Calculations on tetragonal bismuth(III) oxide (space group No. 129) with r2SCAN+D4 yield a density of 9.29 g/cm³ and an energy above competing phases of 114 meV/atom. When Bi2O3 (α (bismite), P21/c) is measured, the density is 9.371 g/cm³ (X-ray). With r2SCAN+rVV10, we obtain for triclinic Ir$_6$Ru$_4$Sb$_{11}$Te$_9$ (space group No. 1) a density of 10.07 g/cm³, an energy above competing phases of 34 meV/atom, a cohesive energy of 4.60 eV/atom and a states at Fermi level of 0.17 per eV per atom.